Calculated properties

Calculations on Na2AgAsS4 [I-4, no. 82] with LDA yield an average electron effective mass of 0.29 m₀.
With LDA, we obtain for SiSbTe3 [R-3] an average electron effective mass of 0.11 m₀.
With HSE12, we obtain for PtSnS [Pca21, no. 29] an average electron effective mass of 0.22 m₀.
With rev-vdW-DF2, we obtain for GaAlSe3 [C2/m, no. 12] an average electron effective mass of 0.17 m₀.
Calculations on Sn2TeSeO10 [C2, no. 5] with r2SCAN-L yield an average electron effective mass of 0.45 m₀.
Calculations on a sheet of CoI3 [R-3] (3 layers) with PBEsol yield an average electron effective mass of 4.52 m₀.
With r²SCAN, we obtain for Fe4Sb4SeS3 [P1, no. 1] (remark: doubtful) an average electron effective mass of 3.87 m₀.
With LDA, we obtain for an atomically thin sheet of Sn4SSe7 [Cm, no. 8] (N = 2 layers) (remark: doubtful) an average electron effective mass of 0.32 m₀.